With harmonic transition-state theory on rev-vdW-DF2, we obtain for the reaction Rh(acac)(CO)2* → Rh(CH3C(O)CHC(CH2)O)(CO)2* + H* on Rh(211) precovered with 11.2 B per nm² (1.78 nm² cell, acac: acetylacetonate) (remark: this method missed its lab check on clean surfaces' barriers; the surface itself rearranges; may be too fast, as any rise to the separated fragments isn't counted) a decadic logarithm of the forward rate coefficient in s⁻¹ at 200 °C of 8.3, a decadic logarithm of the forward rate coefficient in s⁻¹ at 300 °C of 9.0 and a decadic logarithm of the forward rate coefficient in s⁻¹ at 400 °C of 9.5.
With harmonic transition-state theory on optB88-vdW//rev-vdW-DF2, we obtain for the surface step CH3CH(CH)NC(CH3)NCH(CH2)CH3* + O* → CH3CH(CH)NC(CH3)NCH(CH)CH3* + OH* on the (0001) face of cobalt (remark: the same calculation in rev-vdW-DF2 missed its lab check on barriers; the barrier may be far too high, as the path may not begin at the reactant's lowest pose) a log10 of the forward reaction rate per site in s⁻¹ at unit coverages and 200 °C of 1.3, a log10 of the forward reaction rate per site in s⁻¹ at unit coverages and 300 °C of 3.4, a log10 of the forward reaction rate per site in s⁻¹ at unit coverages and 400 °C of 4.9 and a log10 of the backward rate constant in site⁻¹ s⁻¹ at 300 °C and unit coverages of 3.6.
With harmonic transition-state theory on r²SCAN+rVV10//rev-vdW-DF2, we obtain for the N(CH3)2-elimination step of adsorbed Mo((CH3)3CN)2(N(CH3)2)2 on Mo(321) at an H areal density of 7.8 nm⁻², yielding Mo((CH3)3CN)2(N(CH3)2)* and N(CH3)2* (in-plane cell area 1.67 nm²) (remark: the same calculation in rev-vdW-DF2 missed its lab check on clean surfaces' barriers; the barrier may be far too high, as the path may not begin at the reactant's lowest pose; the saddle has no imaginary mode on a rigid slab; may be too fast, as any rise to the separated fragments isn't counted) a decadic logarithm of the forward rate coefficient in s⁻¹ at 200 °C of 8.0, a decadic logarithm of the forward rate coefficient in s⁻¹ at 300 °C of 8.6, a decadic logarithm of the forward rate coefficient in s⁻¹ at 400 °C of 9.1 and a log₁₀ of the reaction probability per gas-surface collision at 300 °C, without blocking by the layer of 0.0.
With harmonic transition-state theory on rev-vdW-DF2, we obtain for N transfer from adsorbed N2O to the surface, leaving adsorbed NO, on Ir(111) already bearing 1.9 MeCp ligands per square nanometer (in-plane cell area 1.61 nm²) (remark: this method missed its lab check on clean surfaces' barriers; the barrier may be too high, as the path starts above the reactants' lowest state) a decadic logarithm of the forward rate coefficient in s⁻¹ at 200 °C of 6.6, a decadic logarithm of the forward rate coefficient in s⁻¹ at 300 °C of 7.8, a decadic logarithm of the forward rate coefficient in s⁻¹ at 400 °C of 8.6, a log10 of the backward rate constant in site⁻¹ s⁻¹ at 300 °C and unit coverages of -1.4 and a log₁₀ of the reaction probability per gas-surface collision at 300 °C, without blocking by the layer of -1.3.
Calculations on the reaction Ru(dmbd)(CO)3* → Ru(dmbd)(CO)2* + CO* on Ru(0001) precovered with 10.1 H per nm² (1.59 nm² cell, dmbd: 2,3-dimethylbutadiene) with harmonic transition-state theory on optB88-vdW//rev-vdW-DF2 (remark: the same calculation in rev-vdW-DF2 missed its lab check on clean surfaces' barriers; a ligand is bound by another atom than usual; the search may have missed a lower arrangement of the layer; may be too fast, as any rise to the separated fragments isn't counted) yield a decadic logarithm of the forward rate coefficient in s⁻¹ at 200 °C of 11.0, a decadic logarithm of the forward rate coefficient in s⁻¹ at 300 °C of 11.4 and a decadic logarithm of the forward rate coefficient in s⁻¹ at 400 °C of 11.7.
Calculations on the reaction Zr(N(CH3)2)3(Cp)* → Zr(CH3NCH2)(N(CH3)2)2(Cp)* + H* on Al-terminated D023-ZrAl3(110) with harmonic transition-state theory on RPBE//rev-vdW-DF2 (remark: the reactant is unbound in this method, so this means little) yield a decadic logarithm of the forward rate coefficient in s⁻¹ at 200 °C of 1.8, a decadic logarithm of the forward rate coefficient in s⁻¹ at 300 °C of 3.5 and a decadic logarithm of the forward rate coefficient in s⁻¹ at 400 °C of 4.7.
With harmonic transition-state theory on optB88-vdW//rev-vdW-DF2, we obtain for the surface reaction CH3F_ads → CH3_ads + F_ads on HfN(100), Hf/N termination (remark: the same calculation in rev-vdW-DF2 missed its lab check on barriers; a structure isn't fully relaxed) a decadic logarithm of the forward rate coefficient in s⁻¹ at 200 °C of 11.1, a decadic logarithm of the forward rate coefficient in s⁻¹ at 300 °C of 11.5, a decadic logarithm of the forward rate coefficient in s⁻¹ at 400 °C of 11.8, a log10 of the backward rate constant in site⁻¹ s⁻¹ at 300 °C and unit coverages of -18.2 and a log10 of the reaction probability per incident gas molecule at 300 °C of -0.1.
With harmonic transition-state theory on RPBE//rev-vdW-DF2, we obtain for the reaction HCl* → Cl* + H* on Al/Cu-terminated η2-CuAl(001) (axes b < c < a) a decadic logarithm of the forward rate coefficient in s⁻¹ at 200 °C of 12.2, a decadic logarithm of the forward rate coefficient in s⁻¹ at 300 °C of 12.2, a decadic logarithm of the forward rate coefficient in s⁻¹ at 400 °C of 12.2, a log10 of the backward rate constant in site⁻¹ s⁻¹ at 300 °C and unit coverages of -1.8 and a log10 of the reaction probability per incident gas molecule at 300 °C of -2.4.
With harmonic transition-state theory on r²SCAN+rVV10//rev-vdW-DF2, we obtain for the reaction SiH3CH3* → CH3* + SiH3* on Si-terminated CoSi2(111) precovered with 1.3 iPr-amd per nm² (1.49 nm² cell, iPr-amd: N,N'-diisopropylacetamidinate) (remark: the same calculation in rev-vdW-DF2 missed its lab check on clean surfaces' barriers) a decadic logarithm of the forward rate coefficient in s⁻¹ at 200 °C of -7.1, a decadic logarithm of the forward rate coefficient in s⁻¹ at 300 °C of -4.1, a decadic logarithm of the forward rate coefficient in s⁻¹ at 400 °C of -1.9, a log10 of the backward rate constant in site⁻¹ s⁻¹ at 300 °C and unit coverages of -9.1 and a log₁₀ of the reaction probability per gas-surface collision at 300 °C, without blocking by the layer of -16.7.
With harmonic transition-state theory on r²SCAN+rVV10//rev-vdW-DF2, we obtain for AlCl3* dissociation to AlCl2* + Cl* on the Al/Co termination of CoAl(110), Cl-precovered at 6.6 nm⁻² (in-plane cell area 0.91 nm²) (remark: the same calculation in rev-vdW-DF2 missed its lab check on clean surfaces' barriers; the energy of spin polarization is rev-vdW-DF2's; the layer rearranges into a higher form than its reference, and a lower one may exist; an adsorbed state may be short-lived; the saddle has no imaginary mode on a rigid slab; the slab's lower magnetic state isn't used; may be too fast, as any rise to the separated fragments isn't counted) a decadic logarithm of the forward rate coefficient in s⁻¹ at 200 °C of 4.4, a decadic logarithm of the forward rate coefficient in s⁻¹ at 300 °C of 5.8 and a decadic logarithm of the forward rate coefficient in s⁻¹ at 400 °C of 6.7.
With harmonic transition-state theory on RPBE//rev-vdW-DF2, we obtain for the reaction Mo((CH3)3CN)2(N(CH3)2)2* → Mo((CH3)3CN)2(N(CH3)2)* + N(CH3)2* on Si-terminated tetragonal MoSi2(112) precovered with 2.4 N(CH3)2 per nm² (in-plane cell area 1.65 nm²) (remark: the surface itself rearranges; the layer rearranges into a higher form than its reference, and a lower one may exist; may be too fast, as any rise to the separated fragments isn't counted; the reactant is unbound in this method, so this means little) a decadic logarithm of the forward rate coefficient in s⁻¹ at 200 °C of -0.8, a decadic logarithm of the forward rate coefficient in s⁻¹ at 300 °C of 1.4 and a decadic logarithm of the forward rate coefficient in s⁻¹ at 400 °C of 3.0.
Calculations on the reaction AlI3* → AlI2* + I* on Al-terminated θ-CuAl2(001) precovered with 3.8 (Cp) per nm² (in-plane cell area 1.83 nm²) with harmonic transition-state theory on optB88-vdW//rev-vdW-DF2 (remark: the same calculation in rev-vdW-DF2 missed its lab check on clean surfaces' barriers; the surface itself rearranges; the search may have missed a lower arrangement of the layer; no saddle, and the path may rise further; may be too fast, as any rise to the separated fragments isn't counted) yield a decadic logarithm of the forward rate coefficient in s⁻¹ at 200 °C of -6.5, a decadic logarithm of the forward rate coefficient in s⁻¹ at 300 °C of -3.3 and a decadic logarithm of the forward rate coefficient in s⁻¹ at 400 °C of -1.0.
Calculations on the splitting of Ta((CH3)3CNH2)(NH) into Ta(NH) and (CH3)3CNH2 (all species adsorbed) on nitrogen-terminated epsilon-TaN(10-11) with harmonic transition-state theory on r²SCAN+rVV10//rev-vdW-DF2 (remark: the same calculation in rev-vdW-DF2 missed its lab check on barriers) yield a decadic logarithm of the forward rate coefficient in s⁻¹ at 200 °C of -0.2, a decadic logarithm of the forward rate coefficient in s⁻¹ at 300 °C of 2.2, a decadic logarithm of the forward rate coefficient in s⁻¹ at 400 °C of 3.9 and a log10 of the backward rate constant in site⁻¹ s⁻¹ at 300 °C and unit coverages of 0.9.
Calculations on the surface reaction Al(CH3)(ads) + H(ads) → Al(ads) + CH4(ads) on Al/Ru-terminated RuAl(110) with harmonic transition-state theory on RPBE//rev-vdW-DF2 yield a log10 of the forward reaction rate per site in s⁻¹ at unit coverages and 200 °C of -7.9, a log10 of the forward reaction rate per site in s⁻¹ at unit coverages and 300 °C of -4.3, a log10 of the forward reaction rate per site in s⁻¹ at unit coverages and 400 °C of -1.7 and a log10 of the backward rate constant in site⁻¹ s⁻¹ at 300 °C and unit coverages of 1.0.
With harmonic transition-state theory on r²SCAN+rVV10//rev-vdW-DF2, we obtain for Al(N(CH3)2)F2(ad) dissociation to AlF2(ad) + N(CH3)2(ad) over NiAl(100) (Al termination) (remark: the same calculation in rev-vdW-DF2 missed its lab check on barriers) a decadic logarithm of the forward rate coefficient in s⁻¹ at 200 °C of 3.5, a decadic logarithm of the forward rate coefficient in s⁻¹ at 300 °C of 5.3, a decadic logarithm of the forward rate coefficient in s⁻¹ at 400 °C of 6.6, a log10 of the backward rate constant in site⁻¹ s⁻¹ at 300 °C and unit coverages of 7.5 and a log10 of the reaction probability per incident gas molecule at 300 °C of 0.0.
With harmonic transition-state theory on r²SCAN+rVV10//rev-vdW-DF2, we obtain for HfF4* dissociation to HfF3* + F* over Si-terminated HfSi(210) (lattice constants b < c < a) (remark: the same calculation in rev-vdW-DF2 missed its lab check on barriers) a decadic logarithm of the forward rate coefficient in s⁻¹ at 200 °C of 3.5, a decadic logarithm of the forward rate coefficient in s⁻¹ at 300 °C of 5.3, a decadic logarithm of the forward rate coefficient in s⁻¹ at 400 °C of 6.5, a log10 of the backward rate constant in site⁻¹ s⁻¹ at 300 °C and unit coverages of 9.1 and a log10 of the reaction probability per incident gas molecule at 300 °C of 0.0.